Calculated properties

Q: What does DFT-r2SCAN give for zinc-blende gallium nitride ((110) in-plane biaxial strain of +3%)?
A: The CBM effective mass is 0.15 m0.
In the lab, unstrained GaN (zincblende, F-43m) shows an electron mass of 0.15 m_e.

Q: What does DFT-PBEsol give for GeSi$_4$C$_5$ [I$\bar{4}$] (remark: doubtful)?
A: The CBM effective mass is 0.30 m0.

Task: estimate the rev-vdW-DF2 result for GeBi$_2$Sb$_2$S$_7$ [P3m1].
Answer: CBM effective mass 0.22 m0

Task: estimate the revTPSS result for La$_3$GeN$_3$O$_2$ [Fmm2].
Answer: CBM effective mass 0.82 m0

Q: What does GFN1-xTB (tight binding) give for 33R-silicon carbide (+1.5% [11$\bar{2}$0] uniaxial strain)?
A: The CBM effective mass is 0.58 m0.
In the lab, unstrained SiC (α, wurtzite, P63mc) shows an electron mass of 0.6 m_e.

Task: estimate the vdW-DF-C09 result for InGaO$_3$ [Cm].
Answer: CBM effective mass 0.19 m0

Task: estimate the DFT-PBEsol result for orthorhombic magnesium silicon nitride [Pna2$_1$] (lattice parameters set to MnSiN$_2$ values).
Answer: CBM effective mass 0.37 m0

Task: estimate the DFT-PBE result for LiAsO2 [P4mm].
Answer: CBM effective mass 0.43 m0

Task: estimate the RPBE result for GeSi$_3$O$_8$ [C2].
Answer: CBM effective mass 0.66 m0

Q: What does DFT-r2SCAN give for Cd2HgSSe2 [I-4m2]?
A: The CBM effective mass is 0.06 m0.

Task: estimate the DFT-PBEsol result for LaSbSc$_2$O$_6$ [R32] (at 16 gigapascals).
Answer: CBM effective mass 0.37 m0

Q: What does DFT-PBE give for Sc$_3$InN$_4$ [P$\bar{4}$3m] (remark: doubtful: the differences between the cells may be largely numerical noise or rounding)?
A: The CBM effective mass is 0.32 m0.